Calculated properties

compound; case; functional; remark; result
amorphous multicomponent oxide with In, Ga and Zn cations in a mole ratio of 2:3:1; "O atom (bonded to 2 In and 1 Ga; 3.94 Å from the defect) at interstitial H (charge -1; as H on metal; nearest metals In at 1.9 Å, In at 1.9 Å, In at 2.8 Å, Ga at 3.0 Å and Ga at 3.1 Å)"; HSE06 on r2SCAN geometries; "such values missed their lab check; a learned potential made the glass; usually not the lowest form at this charge; includes a lasting rearrangement of the glass"; ¹⁷O quadrupolar coupling constant C_Q 3.95 MHz
amorphous multicomponent oxide with In, Ga and Zn cations in a mole ratio of 5:1:6; "O atom (bonded to 2 In and 2 Zn; 3.27 Å from the defect) at an O vacancy holding two H (charge +2; as one H on metal and a hydroxyl; the missing O was bonded to 4 Zn; nearest metals Zn at 1.9 Å, Zn at 1.9 Å, Zn at 2.0 Å, Zn at 2.0 Å and Ga at 3.6 Å)"; r²SCAN; "such values missed their lab check; a learned potential made the glass"; "¹⁷O quadrupolar coupling constant C_Q 1.47 MHz; asymmetry parameter η of the electric field gradient tensor 0.22"
a-InZnO (In:Zn = 1:2); O atom (bonded to 2 In and 2 Zn at 1.96 to 2.24 Å), quenched sample no. 4, free of defects; r2SCAN with semicore states; "such values missed their lab check; a learned potential made the glass"; ¹⁷O quadrupolar coupling constant C_Q -1.67 MHz
a-GaZnO (Ga:Zn = 1:2); O atom (bonded to 2 Ga and 1 Zn at 1.84 to 1.94 Å), quenched sample no. 7, free of defects; r2SCAN with semicore states; "such values missed their lab check; a learned potential made the glass"; ¹⁷O quadrupolar coupling constant C_Q 5.07 MHz
amorphous Ga-Zn oxide (Ga:Zn = 1:1); "O atom (bonded to 1 Ga and 3 Zn; 3.00 Å from the defect) at an O vacancy holding one H (charge -1; as H on metal; the missing O was bonded to 2 Ga and 1 Zn; nearest metals Zn at 1.7 Å, Ga at 1.7 Å, Ga at 2.1 Å, Zn at 3.4 Å and Ga at 3.5 Å)"; r²SCAN; "such values missed their lab check; a learned potential made the glass; metals trap two of the electrons"; "¹⁷O quadrupolar coupling constant C_Q 2.90 MHz; asymmetry parameter η of the electric field gradient tensor 0.56"
In2O3 with an amorphous structure; "O atom (bonded to 4 In; 2.62 Å from the defect) at an O vacancy holding one H (charge +1; as H on metal; the missing O was bonded to 4 In; nearest metals In at 2.3 Å, In at 2.4 Å, In at 2.5 Å, In at 2.5 Å and In at 3.0 Å)"; LAK on r2SCAN geometries; "such values missed their lab check; a learned potential made the glass"; ¹⁷O quadrupolar coupling constant C_Q 2.29 MHz
amorphous multicomponent oxide with In, Ga and Zn cations in a mole ratio of 1:1:2; "O atom (bonded to 1 Ga and 2 Zn; 3.22 Å from the defect) at an O vacancy (charge +2; the missing O was bonded to 1 Ga and 3 Zn; nearest metals Zn at 2.2 Å, Zn at 2.3 Å, Zn at 2.3 Å, Ga at 2.7 Å and Zn at 3.2 Å)"; HSE06 on r2SCAN geometries; "such values missed their lab check; a learned potential made the glass"; ¹⁷O quadrupolar coupling constant C_Q 4.79 MHz
amorphous In-Ga-Zn oxide (In:Ga:Zn = 1:4:1); O atom (bonded to 1 In and 2 Ga at 1.81 to 2.20 Å), defect-free, quenched sample 4; r2SCAN with semicore states; "such values missed their lab check; a learned potential made the glass; the sign means little, as η is near 1"; ¹⁷O quadrupolar coupling constant C_Q -4.81 MHz
a-InGaO (In:Ga = 2:1); O atom (bonded to 2 In and 1 Ga at 1.88 to 2.13 Å), quenched sample no. 6, free of defects; r2SCAN with semicore states; "such values missed their lab check; a learned potential made the glass"; ¹⁷O quadrupolar coupling constant C_Q 3.77 MHz
amorphous In-Ga oxide (In:Ga = 1:5); "O atom (bonded to 1 In and 2 Ga; 3.33 Å from the defect) at an O vacancy (charge 0; the missing O was bonded to 1 In and 2 Ga; nearest metals Ga at 1.4 Å, In at 1.7 Å, Ga at 2.6 Å, Ga at 3.5 Å and Ga at 3.5 Å)"; HSE06 on r2SCAN geometries; "such values missed their lab check; a learned potential made the glass; includes a lasting rearrangement of the glass"; ¹⁷O quadrupolar coupling constant C_Q 6.21 MHz
a-InZnO (In:Zn = 1:3); "O atom (bonded to 2 In and 2 Zn; 3.24 Å from the defect) at an O vacancy holding two H (charge +2; as one H on metal and a hydroxyl; the missing O was bonded to 3 In and 1 Zn; nearest metals Zn at 1.7 Å, In at 2.0 Å, In at 2.6 Å, In at 3.0 Å and In at 3.6 Å)"; LAK on r2SCAN geometries; "such values missed their lab check; a learned potential made the glass; the sign means little, as η is near 1"; ¹⁷O quadrupolar coupling constant C_Q -1.94 MHz
amorphous multicomponent oxide with In, Ga and Zn cations in a mole ratio of 1:2:1; "O atom (bonded to 2 Ga and 1 Zn; 3.43 Å from the defect) at an O vacancy (charge 0; the missing O was bonded to 1 In and 3 Ga; nearest metals Ga at 1.4 Å, In at 2.0 Å, Ga at 2.3 Å, Ga at 2.6 Å and Ga at 3.5 Å)"; HSE06 on r2SCAN geometries; "such values missed their lab check; a learned potential made the glass"; ¹⁷O quadrupolar coupling constant C_Q 4.87 MHz
amorphous Ga-Zn oxide (Ga:Zn = 1:5); "O atom (bonded to 2 Ga and 2 Zn; 2.91 Å from the defect) at an O vacancy holding one H (charge +1; as H on metal; the missing O was bonded to 1 Ga and 2 Zn; nearest metals Ga at 1.8 Å, Zn at 1.9 Å, Zn at 2.4 Å, Zn at 3.3 Å and Zn at 3.6 Å)"; r²SCAN; "such values missed their lab check; a learned potential made the glass"; "¹⁷O quadrupolar coupling constant C_Q -2.40 MHz; asymmetry parameter η of the electric field gradient tensor 0.88"
amorphous multicomponent oxide with In, Ga and Zn cations in a mole ratio of 1:1:4; "O atom (bonded to 1 Ga and 2 Zn; to 1 Ga and 3 Zn without the defect; 2.90 Å from the defect) at an O vacancy with one H 3.6 Å away (charge -1; as H on metal; the missing O was bonded to 2 In and 2 Zn; the metals nearest to the vacant site are In at 1.8 Å, In at 2.1 Å, Zn at 2.3 Å, Zn at 2.4 Å and In at 3.5 Å)"; HSE06 on r2SCAN geometries; "such values missed their lab check; a learned potential made the glass; it may ionize in a larger cell; metals trap two of the electrons, and in HSE06 such forms are almost never as stable as charge +1; the sign means little, as η is near 1"; ¹⁷O quadrupolar coupling constant C_Q 4.35 MHz
amorphous In-Ga oxide (In:Ga = 1:2); "O atom (bonded to 1 In and 2 Ga; 2.61 Å from the defect) at an O vacancy holding one H (charge -1; as H on metal; the missing O was bonded to 2 In and 2 Ga; nearest metals In at 1.8 Å, Ga at 2.0 Å, In at 2.1 Å, Ga at 2.5 Å and Ga at 3.7 Å)"; r²SCAN; "such values missed their lab check; a learned potential made the glass; metals trap two of the electrons, and in HSE06 such forms are almost never as stable as charge +1"; "¹⁷O quadrupolar coupling constant C_Q 5.48 MHz; asymmetry parameter η of the electric field gradient tensor 0.57"
amorphous multicomponent oxide with In, Ga and Zn cations in a mole ratio of 3:1:1; O atom (bonded to 3 In and 1 Zn at 1.95 to 2.21 Å), quenched sample no. 6, free of defects; r2SCAN with semicore states; "such values missed their lab check; a learned potential made the glass"; ¹⁷O quadrupolar coupling constant C_Q -1.52 MHz
amorphous In-Zn oxide (In:Zn = 2:1); O atom (bonded to 4 In at 2.07 to 2.24 Å), defect-free, quenched sample 4; r2SCAN with semicore states; "such values missed their lab check; a learned potential made the glass"; ¹⁷O quadrupolar coupling constant C_Q 1.98 MHz
Ga2O3 with an amorphous structure; "O atom (bonded to 3 Ga; 3.10 Å from the defect) at an O vacancy holding one H (charge -1; as H on metal; the missing O was bonded to 3 Ga; nearest metals Ga at 1.7 Å, Ga at 1.7 Å, Ga at 2.0 Å, Ga at 3.3 Å and Ga at 3.3 Å)"; HSE06 on r2SCAN geometries; "such values missed their lab check; a learned potential made the glass; metals trap two of the electrons"; ¹⁷O quadrupolar coupling constant C_Q 5.08 MHz
InGaZnO4 with an amorphous structure; "O atom (bonded to 3 In and 1 Ga; 3.87 Å from the defect) at interstitial H (charge +1; as a hydroxyl; nearest metals In at 2.5 Å, Zn at 2.5 Å, Zn at 2.5 Å, Ga at 2.8 Å and Zn at 3.1 Å)"; HSE06 on r2SCAN geometries; "such values missed their lab check; a learned potential made the glass"; ¹⁷O quadrupolar coupling constant C_Q 2.00 MHz
a-InGaO (In:Ga = 1:1); "O atom (bonded to 2 In and 2 Ga; 2.65 Å from the defect) at interstitial H (charge +1; as a hydroxyl; nearest metals In at 2.5 Å, Ga at 2.5 Å, Ga at 2.7 Å, Ga at 3.1 Å and Ga at 3.1 Å)"; HSE06 on r2SCAN geometries; "such values missed their lab check; a learned potential made the glass; includes a lasting rearrangement of the glass; the sign means little, as η is near 1"; ¹⁷O quadrupolar coupling constant C_Q -2.99 MHz
amorphous multicomponent oxide with In, Ga and Zn cations in a mole ratio of 4:1:1; "O atom (bonded to 3 In and 1 Ga; 3.18 Å from the defect) at an O vacancy with one H 3.2 Å away (charge -1; as H on metal; the missing O was bonded to 2 In, 1 Ga and 1 Zn; the metals nearest to the vacant site are Ga at 1.5 Å, In at 1.9 Å, In at 2.1 Å, Ga at 3.7 Å and In at 3.8 Å)"; HSE06 on r2SCAN geometries; "such values missed their lab check; a learned potential made the glass; it may ionize in a larger cell; metals trap two of the electrons, and in HSE06 such forms are almost never as stable as charge +1; includes a lasting rearrangement of the glass"; ¹⁷O quadrupolar coupling constant C_Q 2.54 MHz
amorphous Ga-Zn oxide (Ga:Zn = 5:1); "O atom (bonded to 3 Ga; 3.21 Å from the defect) at an O vacancy with one H 4.0 Å away (charge +1; as H on metal; the missing O was bonded to 3 Ga; the metals nearest to the vacant site are Ga at 1.7 Å, Ga at 2.1 Å, Ga at 2.4 Å, Ga at 3.0 Å and Ga at 3.4 Å)"; r²SCAN; "such values missed their lab check; a learned potential made the glass; includes a lasting rearrangement of the glass"; "¹⁷O quadrupolar coupling constant C_Q 4.38 MHz; asymmetry parameter η of the electric field gradient tensor 0.59"
amorphous multicomponent oxide with In, Ga and Zn cations in a mole ratio of 1:3:2; "O atom (bonded to 3 In and 1 Ga; to 2 In and 1 Ga without the defect; 2.87 Å from the defect) at interstitial H (charge +1; as a hydroxyl; nearest metals Zn at 2.2 Å, Zn at 2.4 Å, In at 2.6 Å, Zn at 2.6 Å and Ga at 2.9 Å)"; HSE06 on r2SCAN geometries; "such values missed their lab check; a learned potential made the glass"; ¹⁷O quadrupolar coupling constant C_Q -3.39 MHz
a-InZnO (In:Zn = 5:1); "O atom (bonded to 3 In; 3.42 Å from the defect) at an O vacancy (charge +2; the missing O was bonded to 4 In; nearest metals In at 2.3 Å, In at 2.7 Å, In at 2.7 Å, In at 2.9 Å and In at 3.5 Å)"; r²SCAN; "such values missed their lab check; a learned potential made the glass; includes a lasting rearrangement of the glass"; "¹⁷O quadrupolar coupling constant C_Q 5.05 MHz; asymmetry parameter η of the electric field gradient tensor 0.42"
amorphous multicomponent oxide with In, Ga and Zn cations in a mole ratio of 1:3:6; "O atom (bonded to 2 Ga and 1 Zn; 3.45 Å from the defect) at interstitial H (charge -1; as H on metal; nearest metals Zn at 1.6 Å, In at 2.2 Å, Zn at 2.6 Å, Ga at 2.7 Å and Ga at 3.1 Å)"; r²SCAN; "such values missed their lab check; a learned potential made the glass; usually not the lowest form at this charge; includes a lasting rearrangement of the glass"; "¹⁷O quadrupolar coupling constant C_Q 4.74 MHz; asymmetry parameter η of the electric field gradient tensor 0.79"
amorphous multicomponent oxide with In, Ga and Zn cations in a mole ratio of 2:1:3; "O atom (bonded to 1 In, 1 Ga and 2 Zn; 2.66 Å from the defect) at an O vacancy holding one H (charge -1; as H on metal; the missing O was bonded to 2 In and 1 Ga; nearest metals In at 1.9 Å, Ga at 1.9 Å, In at 2.4 Å, Zn at 2.6 Å and Zn at 3.3 Å)"; r²SCAN; "such values missed their lab check; a learned potential made the glass; it may ionize in a larger cell; metals trap two of the electrons, and in HSE06 such forms are almost never as stable as charge +1"; "¹⁷O quadrupolar coupling constant C_Q 2.25 MHz; asymmetry parameter η of the electric field gradient tensor 0.64"
amorphous In-Ga oxide (In:Ga = 3:1); "O atom (bonded to 4 In; 3.62 Å from the defect) at interstitial H (charge -1; as a hydroxyl; nearest metals In at 2.6 Å, In at 2.6 Å, In at 2.7 Å, In at 2.7 Å and In at 3.1 Å)"; LAK on r2SCAN geometries; "such values missed their lab check; a learned potential made the glass; metals trap two of the electrons, and in HSE06 such forms are almost never as stable as charge +1; includes a lasting rearrangement of the glass"; ¹⁷O quadrupolar coupling constant C_Q 1.81 MHz
amorphous multicomponent oxide with In, Ga and Zn cations in a mole ratio of 3:2:1; "O atom (bonded to 1 In, 1 Ga and 1 Zn; to 2 In, 1 Ga and 1 Zn without the defect; 3.71 Å from the defect) at interstitial H (charge -1; as a hydroxyl; nearest metals Ga at 2.4 Å, In at 2.7 Å, Ga at 2.8 Å, Ga at 3.0 Å and Ga at 3.0 Å)"; HSE06 on r2SCAN geometries; "such values missed their lab check; a learned potential made the glass; metals trap two of the electrons, and in HSE06 such forms are almost never as stable as charge +1"; ¹⁷O quadrupolar coupling constant C_Q 3.63 MHz
amorphous Ga-Zn oxide (Ga:Zn = 2:1); "O atom (bonded to 3 Ga; 3.72 Å from the defect) at an O vacancy holding one H (charge +1; as H on metal; the missing O was bonded to 2 Ga and 2 Zn; nearest metals Ga at 1.7 Å, Ga at 2.2 Å, Zn at 2.5 Å, Zn at 2.5 Å and Zn at 2.9 Å)"; HSE06 on r2SCAN geometries; "such values missed their lab check; a learned potential made the glass"; ¹⁷O quadrupolar coupling constant C_Q 5.69 MHz
a-InZnO (In:Zn = 1:1); "O atom (bonded to 2 In and 2 Zn; 2.79 Å from the defect) at an O vacancy holding one H (charge -1; as H on metal; the missing O was bonded to 1 In and 2 Zn; nearest metals Zn at 1.8 Å, In at 2.4 Å, Zn at 2.4 Å, In at 3.4 Å and Zn at 3.7 Å)"; LAK on r2SCAN geometries; "such values missed their lab check; a learned potential made the glass; it may ionize in a larger cell; metals trap two of the electrons, and in HSE06 such forms are almost never as stable as charge +1"; ¹⁷O quadrupolar coupling constant C_Q -3.42 MHz
a-InZnO (In:Zn = 1:5); "O atom (bonded to 2 In and 2 Zn; 3.18 Å from the defect) at interstitial H (charge +1; as a hydroxyl; nearest metals Zn at 2.2 Å, Zn at 2.4 Å, Zn at 2.5 Å, Zn at 2.6 Å and Zn at 3.0 Å)"; HSE06 on r2SCAN geometries; "such values missed their lab check; a learned potential made the glass; includes a lasting rearrangement of the glass"; ¹⁷O quadrupolar coupling constant C_Q 2.66 MHz
amorphous multicomponent oxide with In, Ga and Zn cations in a mole ratio of 5:1:3; "O atom (bonded to 3 In; 1.46 Å from the defect) at interstitial H (charge +1; as a hydroxyl; nearest metals In at 2.6 Å, In at 2.6 Å, In at 2.7 Å, In at 2.7 Å and In at 2.8 Å)"; HSE06 on r2SCAN geometries; "such values missed their lab check; a learned potential made the glass; the sign means little, as η is near 1"; ¹⁷O quadrupolar coupling constant C_Q 2.46 MHz